First-principles data

formula & symmetry & system & functional & result \\
\hline
LuMoO4Br & P-1 & +0.8% uniaxial strain parallel to [001] & DD-RSH-CAM+SOC & computed Eg 4.3 eV \\
Nb4AuZnC2 & P-6m2 & - & PBEsol & average DOS within approximately ±0.2 eV of the Fermi level 0.507 states/eV per atom; VRH shear modulus G 92.46 GPa; E_VRH 238.9 GPa; single-crystal elastic constant C11 331.5 GPa; single-crystal elastic constant C12 123.4 GPa; single-crystal elastic constant C13 132.1 GPa \\